DFT results

NbZr2Te3 [P-62m, no. 189] by r²SCAN+rVV10 → V/N 23 Å³ per atom
InK3S3 [C2/m, no. 12] by r2SCAN → V/N 31 Å³ per atom